First-principles data

crystal & space group & case & theory & result \\
\hline
Na2HfI6 & R-3 & 2D slab, thickness of 2 layers & rev-vdW-DF2 & cleavage energy 0.18 J/m2 \\
PdTa2Te6 & C2/m & 2D slab, thickness of 2 layers & rev-vdW-DF2 & work function 4.82 eV \\